Crystal & Symmetry & System & Method & Frequency below which phonons contribute 50% of κ_L in 100 nm grains [cm⁻¹] & Frequency below which phonons contribute 90% of κ_L in 100 nm grains [cm⁻¹] \\
\hline
Nd2LiHO3 & Immm & at 300 kelvin & r²SCAN & 108 & 466 \\